Calculated properties

Compound  Space group  Theory  Remark  net spin moment [μB per atom]
Ni₅SnGeSi₃  No. 36  r²SCAN  -  0.0
Pt5AgAs  P4/mmm  r²SCAN  -  0.0
LaIrGe₃  No. 107  r²SCAN  -  0.0
NaCuFe₂S₄  No. 2  r²SCAN  -  0.0
Pd₃Pb₂Te₂  No. 166  r²SCAN  -  0.0
VMnNi₂Sb₂  No. 11  r2SCAN+rVV10  the magnetic order is undecided  0.0
Ca₂BN₂(N₃)  No. 47  r²SCAN  -  0.0
AlAsO₄  No. 13  r²SCAN  -  0.0
Ca₄N₃  No. 220  r²SCAN  -  0.1
Pd₄AuIn₆  No. 123  GGA-PBE  -  0.0
MnV₄O₅  No. 12  r2SCAN+U  -  0.0
SrMnO₃  No. 62  r2SCAN+U  -  0.0
NiBe₃P₂  No. 224  r²SCAN  -  0.0
V(SO4)(OH)  C2/c  GGA-PBE  -  0.2
Li₂ZnO₂  No. 24  r²SCAN  -  0.0
YRu4P12  Im-3  r2SCAN+rVV10  -  0.0